According to r2SCAN, Sr2Au3AlSn4 (P-4m2) has a real part of the dielectric constant at a wavelength of 633 nm of 1.9 and an ε″(633 nm) of 21.

At the r²SCAN+rVV10 level, monoclinic K2Nd2PaSe6 (C2/m) shows a valence band edge splitting ΔEv between spin channels of 1.77 eV and an energy separation between the spin-up and spin-down conduction band minima of 0.08 eV.

At the r2SCAN level, tetragonal FeRh5Cu2 (I4/mmm) shows a largest sphere-integrated spin magnetic moment of 3.30 μ_B.

At the r2SCAN level, tetragonal Pt5CuSi (P4/mmm) shows an imaginary part of the interband dielectric function at 0.5 eV of 95, an imaginary part of the interband dielectric function at 0.75 eV of 46, an imaginary part of the interband dielectric function at 1 eV of 35, an imaginary part of the interband dielectric function at 1.25 eV of 29, an imaginary part of the interband dielectric function at 1.5 eV of 26 and an imaginary part of the interband dielectric function at 2 eV of 20.